Calculated properties

FeNb2O7 (space group P-1, #2)
functional: r²SCAN+U+rVV10
density: 5.07 g/cm³
energy above competing phases: 51 meV/atom

W3N5 (space group C2, #5)
functional: r²SCAN
density: 9.38 g/cm³
energy above competing phases: 193 meV/atom
cohesive energy: 6.32 eV/atom
measured: W0.6N (alloy, δ_H^IV, P63): density = 10.63 g/cm³ (film, X-ray density from approximate composition)

NbFe2Au7 (space group C2/m)
functional: r²SCAN
largest atomic moment: 3.25 μB
magnetisation: 0.00 T
size of the spin polarisation at Fermi level: 0.00 %
lead of parallel spins over the best other order: -78 meV per magnetic atom

LaNiInRuO6 (space group P2_1/c, #14)
functional: r²SCAN+U
density: 6.84 g/cm³
energy above competing phases: 86 meV/atom

Li2BaSn (space group Pmmn), (101) surface
functional: r²SCAN
surface energy: 0.47 J/m2

Mn6AlVO16 (space group Fmmm, #69)
functional: r²SCAN+U
volume: 9.2 Å³/atom

NaZnBi6 (space group R3m, #160)
functional: r²SCAN+rVV10
volume: 32.3 Å³/atom

NaNiMn12Fe3W6O36 (space group P1, #1)
functional: r²SCAN+U
bulk modulus: 118 GPa